Task: estimate the r²SCAN result for CoPtAl2 (#225).
Answer: states at Fermi level with spin-orbit coupling 0.20 per eV per atom and cohesive energy with spin-orbit coupling 5.06 eV/atom

Task: estimate the r²SCAN result for Sr3Al11 (Immm).
Answer: energy of formation -0.20 eV per atom

Q: What does r²SCAN give for Ti10CuSn6 (#162)?
A: The field gradient Vzz (Cu) is 1.37 ×10²¹ V/m², the field gradient's asymmetry (Cu) is 0.80, the quadrupole coupling size (Cu) is 7.27 MHz, the highest NQR line (Cu) is 4.01 MHz, the field gradient Vzz (Sn) is 11.5 ×10²¹ V/m² and the field gradient's asymmetry (Sn) is 0.71.

Q: What does r2SCAN+SOC give for Ti2W2Mn (I4/mmm)?
A: The magnetic anisotropy constant is 0.98 MJ/m³, the magnetic anisotropy energy is 0.48 meV per magnetic atom, the magnetic anisotropy field is 9.1 T, the magnetic hardness parameter is 4.08, the bound on the energy product is 15 kJ/m³ and the spin magnetisation is 0.27 T.

Q: What does r²SCAN give for RhPt3B2 (#12)?
A: The interband ε2 (0.5 eV) is 61, the interband ε2 (0.75 eV) is 26, the interband ε2 (1 eV) is 16, the interband ε2 (1.25 eV) is 15, the interband ε2 (1.5 eV) is 20 and the interband ε2 (2 eV) is 16.

Q: What does r²SCAN give for Cr5Ga (#65)?
A: The states at the Fermi level per eV per atom of its element (Cr 3d) is 0.039, the states at the Fermi level per eV per atom of its element (Ga 4s) is 0.007 and the states at the Fermi level per eV per atom of its element (Ga 4p) is 0.007.

Task: estimate the r2SCAN shifted to the HSE06 gap result for Ag3AsS4 (silver thioarsenate) (#31).
Answer: refractive index at 589 nm (along a) 2.89, refractive index at 589 nm (along b) 3.00 and refractive index at 589 nm (along c) 2.99

Task: estimate the r²SCAN result for CaMgPdGa2 (#44).
Answer: field gradient Vzz (Ca) 2.14 ×10²¹ V/m², field gradient's asymmetry (Ca) 0.24, quadrupole coupling size (Ca) 2.11 MHz, highest NQR line (Ca) 0.449 MHz, field gradient Vzz (Mg) -0.36 ×10²¹ V/m² and field gradient's asymmetry (Mg) 0.81

Q: What does r²SCAN give for Ni5Rh5Ir2 (#12)?
A: The states at the Fermi level per eV per atom of its element (Ni 3d) is 1.20, the states at the Fermi level per eV per atom of its element (Rh 4d) is 1.27 and the states at the Fermi level per eV per atom of its element (Ir 5d) is 1.32.

Q: What does r²SCAN give for LaCo4Ge2 (#136)?
A: The field gradient Vzz (La) is 2.80 ×10²¹ V/m², the field gradient's asymmetry (La) is 0.64, the quadrupole coupling size (La) is 14.0 MHz, the highest NQR line (La) is 2.86 MHz, the field gradient Vzz (Co) is 2.42 ×10²¹ V/m² and the field gradient's asymmetry (Co) is 0.87.

Q: What does r²SCAN give for SrAgCrSe3 (#11)?
A: The mean Bader basin volume (Ag) is 18.4 Å³, the mean Bader basin volume (Sr) is 19.1 Å³, the mean Bader basin volume (Cr) is 11.4 Å³ and the mean Bader basin volume (Se) is 29.1 Å³.

Task: estimate the HSE result for C8H7CuO2S (Pc).
Answer: calculated least direct gap 2.22 eV and calculated band gap with spin-orbit coupling 2.22 eV

Task: estimate the r²SCAN result for TiRh (#63).
Answer: mean interband ε2 from 800 to 2500 nm 43

Task: estimate the r2SCAN+rVV10 result for GeSiS3 (P21/c).
Answer: electron mass (at 28° from the normal to the ab plane) 0.56 m_e, electron mass (along b) 0.58 m_e and electron mass (at 28° from a) 0.77 m_e

Q: What does r²SCAN give for the 193Ir Mössbauer resonance in TiTaVIr (#216)?
A: The isomer shift against Ir metal (Ir) is 1.79 mm/s and the quadrupole splitting (Ir) is 0.00 mm/s.

Q: What does r²SCAN give for CrV2Te4 (#8)?
A: The states at Fermi level with spin-orbit coupling is 0.34 per eV per atom.

Task: estimate the r²SCAN result for Ba2CuZn7 (#115).
Answer: field gradient Vzz (Ba) -4.21 ×10²¹ V/m², field gradient's asymmetry (Ba) 0.15, quadrupole coupling size (Ba) 24.0 MHz, highest NQR line (Ba) 12.0 MHz, field gradient Vzz (Cu) 3.67 ×10²¹ V/m² and field gradient's asymmetry (Cu) 0.00

Q: What does r²SCAN give for U4Os7Ge6 (Im-3m)?
A: The plasma frequency is 2.15 eV, the rms Fermi velocity is 1.66 ×10⁵ m/s, the resistivity times mean free path is 21.5 ×10⁻¹⁶ Ω m² and the spin polarisation of current is -25 %.

Task: estimate the r2SCAN+rVV10 result for C11H9F2N5OS (P-1).
Answer: nearest neighbours (H–N) 1.02 Å, nearest neighbours (C–H) 1.08 Å, nearest neighbours (C–O) 1.24 Å, nearest neighbours (C–N) 1.30 Å, nearest neighbours (N–N) 1.30 Å and nearest neighbours (C–F) 1.35 Å

Task: estimate the r²SCAN result for EuRhAl4Si2 (#123).
Answer: bulk modulus 99 GPa

Task: estimate the r²SCAN result for LaIr4In (#216).
Answer: volume 18.2 Å³ per atom

Task: estimate the r²SCAN result for Np2ClF6 (#71).
Answer: magnetisation 0.58 T and spin polarisation at Fermi level 100 %

Task: estimate the r²SCAN result for Ag7S2F2 (#12).
Answer: mean interband ε2 from 800 to 2500 nm 2.3

Task: estimate the r²SCAN result for Ag3MgF7 (C2/m).
Answer: net moment 0.00 μB per atom

Task: estimate the r²SCAN result for K4CuZn3F12 (#229).
Answer: distance to the next valence band of its spin 0.59 eV

Q: What does r²SCAN give for YPd2Al9 (#141)?
A: The field gradient Vzz (Y) is -1.16 ×10²¹ V/m², the field gradient's asymmetry (Y) is 0.00, the field gradient Vzz (Pd) is 2.88 ×10²¹ V/m², the field gradient's asymmetry (Pd) is 0.18, the quadrupole coupling size (Pd) is 46.0 MHz and the highest NQR line (Pd) is 13.7 MHz.

Task: estimate the r²SCAN result for LaNpO2S (P3m1).
Answer: nearest neighbours (Np–O) 2.34 Å, nearest neighbours (La–O) 2.41 Å and nearest neighbours (Np–S) 3.00 Å

Q: What does r²SCAN give for Ca4AuGe3 (#25)?
A: The states at the Fermi level per eV per atom of its element (Ca 3d) is 0.42, the states at the Fermi level per eV per atom of its element (Au 5d) is 0.12, the states at the Fermi level per eV per atom of its element (Ge 4s) is 0.021 and the states at the Fermi level per eV per atom of its element (Ge 4p) is 0.52.

Q: What does r²SCAN give for TbTmS4 (Cm)?
A: The electron mass (at 7° from [10−1]) is 0.21 m_e, the electron mass (along b) is 0.80 m_e and the electron mass (at 18° from [101]) is 1.1 m_e.

Q: What does r²SCAN give for Zr3Pd2Al4 (#12)?
A: The electrons per atom (filled shells, Zr 4d) is 3.1, the band centre from the Fermi level (filled shells, Zr 4d) is -2.02 eV, the electrons per atom (filled shells, Pd 4d) is 9.2, the band centre from the Fermi level (filled shells, Pd 4d) is -3.78 eV, the electrons per atom (filled shells, Al 3p) is 2.3 and the band centre from the Fermi level (filled shells, Al 3p) is -2.79 eV.

Task: estimate the HSE result for C8H8Cl2CuNO2 (#2).
Answer: calculated band gap 2.74 eV

Task: estimate the r²SCAN result for HfTi4In5 (P4/mmm).
Answer: calculated band gap 0.00 eV